InGaZnO4 (amorphous, quench rate = 3 K/ps), Zn atom (neighbours O at 1.92, 2.13 and 2.14 Å; H at 1.64 Å; nearest metal In at 2.95 Å; 1.64 Å from the defect) at an O vacancy holding one H (charge +1; as H on metal; the missing O was bonded to 1 In, 1 Ga and 2 Zn; nearest metals Zn at 1.8 Å, In at 2.2 Å, Zn at 2.3 Å, Zn at 3.0 Å and Ga at 3.1 Å) by DFT (r2SCAN) (remark: such values missed their lab check; a learned potential made the glass) -> zinc-67 quadrupolar coupling C_Q -29.7 MHz, electric-field-gradient (EFG) asymmetry η 0.19
amorphous phase of In-Ga-Zn-O with 1:1:4 cation stoichiometry, Zn atom (bonded to 5 O; 3.52 Å from the defect) at an O vacancy holding one H (charge -1; as H on metal; the missing O was bonded to 4 Zn; nearest metals Zn at 1.5 Å, Zn at 1.7 Å, In at 2.1 Å, Zn at 2.7 Å and Zn at 3.3 Å) by HSE06 on r²SCAN geometries (remark: such values missed their lab check; a learned potential made the glass; it may ionize in a larger cell; metals trap two of the electrons, and in HSE06 such forms are almost never as stable as charge +1) -> zinc-67 quadrupolar coupling C_Q -8.9 MHz